At the r2SCAN+rVV10 level, the band of the bend of CH bonded to two C and Ir (mixed with the skeletal bend at CH bonded to two C and Ir; the 2nd highest in wavenumber of 5 such; one mode per cell) at the reacting site after the step O-H* + Ir(MeCp)(chd) → O-Ir(chd)* + MeCpH (chd = 1,3-cyclohexadiene) on OH-terminated α-cristobalite SiO2(101) with 4.9 single Si-OH groups per nm² (1.6 nm² per periodic cell) (remark: the product may have lower forms) shows a contribution of the assigned motion to the band of 54 %.
According to DFT-HSE06, a near-interface O vacancy complexed with 2 H atoms for SiO2 on the polar faces of GaN (interface 2 between GaN (N face, (000-1)) and amorphous SiO2, 1.4 Å into the SiO2) (remark: one site in one model; shallow levels aren't counted; the passivant doesn't stay bonded at the defect; a nearby site is lower; a lower state of another sort isn't counted; includes a wider rearrangement of the stack) has a charge state with minimum formation energy at the GaN VBM of 4 e and a most stable defect charge when the Fermi energy is at the bottom of the GaN conduction band of 0.00 e.
According to harmonic transition-state theory on rev-vdW-DF2, the reaction CH3CH2OH* → CH2CH2OH* + H* on Rh(111) precovered with 1.9 (EtCp) per nm² (1.57 nm² cell) (remark: this method missed its lab check on clean surfaces' barriers; any barrier to entering the layer is left out) has a log10 of the unblocked reaction probability per gas-surface encounter at 300 °C (no blocking by the layer) of -4.9.
At the binary-encounter-Bethe (BEB) theory on G0W0 levels//ωB97X-D3(BJ) level, gaseous V(NtBu)Br3 (name: tribromo(tert-butylimido)vanadium) (remark: not checked against measurements) shows a ⟨σ_ion v⟩ for Maxwellian electrons at kT_e = 2 eV of 8.1e-16 m³/s, a ⟨σ_ion v⟩ for Maxwellian electrons at kT_e = 3 eV of 6.8e-15 m³/s, a ⟨σ_ion v⟩ for Maxwellian electrons at kT_e = 5 eV of 4.4e-14 m³/s and a ⟨σ_ion v⟩ for Maxwellian electrons at kT_e = 10 eV of 2.2e-13 m³/s.
At the RPBE level, nickel at a Σ5 coincidence-site-lattice symmetric tilt boundary in fcc Al, (310) plane and [001] tilt axis (solute concentration per unit boundary area: 0.99 nm⁻²) (remark: the same calculation in r2SCAN missed its lab check) shows a min. E_seg, E(most stable segregation site) − E(most stable site in bulk Al) of -0.81 eV.
At the RPBE level, N interface diffusion at the Ir(111) ∥ TaN(0001) CSL interface (WC-type TaN, Ta termination) (16:13 coincidence cell, rotation angle 13.9°, TaN strained by 2.7% and 2.7%) (remark: the same calculation in r2SCAN missed its lab check; an idealized interface) shows an energy barrier for interstitial nitrogen migration parallel to [-101] of 1.64 eV and an energy barrier for interstitial nitrogen migration parallel to [1-21] of 1.64 eV.
According to ωB97M-V//r2SCAN+rVV10, MoO2Cl2 on AlN(0001) with 75% of top Al sites capped by OH and 25% by H2O (associative (non-dissociative) adsorption at 1.00 nm⁻²) (remark: not checked against measurements; the slab has an unscreened polarization field; the surface is metastable, as it has a lower form) has a ΔE_ads (negative means binding) of -0.78 eV.
At the ωB97M(2) with measured sublimation enthalpies and rev-vdW-DF2's formation energy of the solid level, the reaction 2 Ni(PF3)4(g) + 3/2 [Al(N(CH3)2)3]2(g) → Ni2Al3(s) + 8 PF3(g) + 9 CH3NCH2(g) + 9/2 H2(g) (remark: the same calculation in ωB97M-V missed its lab check) shows a reaction enthalpy at 298 K of 20.09 eV.